DFT results

When Ni_Al in copper dialuminide [I4/mcm, tetragonal] is calculated with r2SCAN, the partial charge on nickel from Bader analysis is -0.67 e, the local magnetic moment on Ni is 0.0 Bohr magnetons, the defect relaxation volume is -6.7 Å^3, the minimum Ni-Al distance is 2.49 Å and the minimum Ni-Cu distance is 2.61 Å.
We ran r2SCAN+rVV10 on the reaction O-H* + MoO2Cl2 → O-MoO2Cl* + HCl on amorphous HfO₂ film surface with an areal OH density of 6.7/nm² (1.19 nm² cell) (remark: one patch of a glass that a learned potential made) and found that its qB(reacting O, TS) from Bader charge analysis is -1.12 e, its qB(reacting H, TS) from Bader charge analysis is 0.52 e, its qB(reacting Mo, TS) from Bader charge analysis is 2.60 e and its qB(reacting Cl, TS) from Bader charge analysis is -0.62 e.